DFT results

Al on Hf's site next to interstitial H in monoclinic HfO2 (P21/c) (net spin 1 μB at charge -1 and 0 μB at charge -2, in a metastable form at charge -1) was studied in DD-r²SCAN (remark: one charge is never the lowest (negative U); it has rearranged away from the named sites), where its generalized coordinate change ΔQ, charge states -1/-2 equals 3.71 amu^½ Å and its largest single-atom relaxation between charge states -1 and -2 equals 0.69 Å.